1. FePd in R-3m, Mn substituting for Fe, 1 in 16: PBEsol substitution energy 0.13 eV
2. ZrO2 in P42/nmc, P substituting for O, 1 in 16: SevenNet-0 (machine-learned potential) substitution energy 7.43 eV